{"compound": "amorphous Ga-Zn-O with Ga:Zn = 1:1", "system": "Ga atom (neighbours O at 1.82, 1.93 and 1.94 Å; H at 1.54 Å; nearest metal Zn at 3.09 Å; 1.54 Å from the defect) at an O vacancy holding one H (charge +1; as H on metal; the missing O was bonded to 2 Ga and 1 Zn; nearest metals Ga at 1.8 Å, Ga at 2.7 Å, Zn at 3.0 Å, Zn at 3.5 Å and Ga at 3.6 Å)", "method": "r2SCAN", "remark": "such values missed their lab check; a learned potential made the glass", "⁷¹Ga quadrupole coupling constant (C_Q) [MHz]": -30.6, "quadrupolar asymmetry parameter ηQ": 0.30}
{"compound": "amorphous Ga-Zn-O with Ga:Zn = 2:1", "system": "Ga atom (bonded to 5 O; 3.67 Å from the defect) at an O vacancy holding one H (charge -1; as H on metal; the missing O was bonded to 3 Ga; nearest metals Ga at 1.5 Å, Ga at 1.7 Å, Ga at 2.1 Å, Zn at 3.6 Å and Ga at 3.6 Å)", "method": "LAK on r2SCAN geometries", "remark": "such values missed their lab check; a learned potential made the glass; metals trap two of the electrons", "⁷¹Ga quadrupole coupling constant (C_Q) [MHz]": -19.8}
{"compound": "amorphous Ga2O3 (a-Ga2O3)", "system": "Ga atom (bonded to 4 O; to 5 O without the defect; 2.21 Å from the defect) at an O vacancy holding one H (charge -1; as H on metal; the missing O was bonded to 3 Ga; nearest metals Ga at 1.9 Å, Ga at 2.0 Å, Ga at 2.2 Å, Ga at 3.0 Å and Ga at 3.2 Å)", "method": "HSE06 on r2SCAN geometries", "remark": "such values missed their lab check; a learned potential made the glass; metals trap two of the electrons", "⁷¹Ga quadrupole coupling constant (C_Q) [MHz]": 24.8}
{"compound": "amorphous Ga-Zn-O with Ga:Zn = 5:1", "system": "Ga atom (bonded to 5 O; 3.98 Å from the defect) at interstitial H (charge -1; as a hydroxyl; nearest metals Zn at 2.3 Å, Ga at 2.3 Å, Ga at 2.4 Å, Ga at 2.7 Å and Ga at 3.0 Å)", "method": "r2SCAN", "remark": "such values missed their lab check; a learned potential made the glass; metals trap two of the electrons; includes a lasting rearrangement of the glass", "⁷¹Ga quadrupole coupling constant (C_Q) [MHz]": 9.3, "quadrupolar asymmetry parameter ηQ": 0.61}
{"compound": "amorphous multicomponent oxide with In, Ga and Zn cations in a mole ratio of 2:3:1", "system": "Ga atom (bonded to 5 O; to 4 O without the defect; 2.52 Å from the defect) at interstitial H (charge +1; as a hydroxyl; nearest metals Ga at 2.5 Å, In at 2.6 Å, In at 2.8 Å, In at 2.8 Å and In at 3.1 Å)", "method": "LAK on r2SCAN geometries", "remark": "such values missed their lab check; a learned potential made the glass", "⁷¹Ga quadrupole coupling constant (C_Q) [MHz]": -23.5}
{"compound": "amorphous In-Ga-O with In:Ga = 1:5", "system": "Ga atom (bonded to 5 O; to 6 O without the defect; 2.17 Å from the defect) at an O vacancy (charge +2; the missing O was bonded to 3 Ga; nearest metals Ga at 1.7 Å, Ga at 2.1 Å, Ga at 2.2 Å, Ga at 2.5 Å and Ga at 3.3 Å)", "method": "HSE06 on r2SCAN geometries", "remark": "such values missed their lab check; a learned potential made the glass", "⁷¹Ga quadrupole coupling constant (C_Q) [MHz]": 24.7}
{"compound": "amorphous multicomponent oxide with In, Ga and Zn cations in a mole ratio of 1:4:1", "system": "Ga atom (bonded to 5 O; to 4 O without the defect; 2.41 Å from the defect) at interstitial H (charge -1; as a hydroxyl; nearest metals Ga at 2.4 Å, Ga at 2.4 Å, Ga at 2.5 Å, In at 2.6 Å and Ga at 2.8 Å)", "method": "r2SCAN", "remark": "such values missed their lab check; a learned potential made the glass; metals trap two of the electrons, and in HSE06 such forms are almost never as stable as charge +1; includes a lasting rearrangement of the glass", "⁷¹Ga quadrupole coupling constant (C_Q) [MHz]": 17.2, "quadrupolar asymmetry parameter ηQ": 0.85}
{"compound": "amorphous multicomponent oxide with In, Ga and Zn cations in a mole ratio of 1:2:1", "system": "Ga atom (bonded to 5 O at 1.81 to 2.07 Å), defect-free, quenched sample 7", "method": "r2SCAN with semicore states", "remark": "such values missed their lab check; a learned potential made the glass", "⁷¹Ga quadrupole coupling constant (C_Q) [MHz]": 20.1}
{"compound": "melt-quenched amorphous InGaZnO4 (quench rate 270 K/ps)", "system": "Ga atom (bonded to 5 O; 3.75 Å from the defect) at an O vacancy with one H 2.3 Å away (charge -1; as H on metal; the missing O was bonded to 2 In and 2 Zn; the metals nearest to the vacant site are Zn at 1.6 Å, In at 1.8 Å, Zn at 1.9 Å, In at 2.3 Å and Ga at 3.4 Å)", "method": "LAK on r2SCAN geometries", "remark": "such values missed their lab check; a learned potential made the glass; it may ionize in a larger cell; metals trap two of the electrons, and in HSE06 such forms are almost never as stable as charge +1", "⁷¹Ga quadrupole coupling constant (C_Q) [MHz]": -15.3}
{"compound": "amorphous In-Ga-O with In:Ga = 1:2", "system": "Ga atom (bonded to 4 O; 2.94 Å from the defect) at interstitial H (charge -1; as H on metal; nearest metals In at 1.8 Å, In at 2.0 Å, Ga at 2.7 Å, Ga at 2.9 Å and Ga at 3.0 Å)", "method": "HSE06 on r2SCAN geometries", "remark": "such values missed their lab check; a learned potential made the glass; usually not the lowest form at this charge", "⁷¹Ga quadrupole coupling constant (C_Q) [MHz]": 16.3}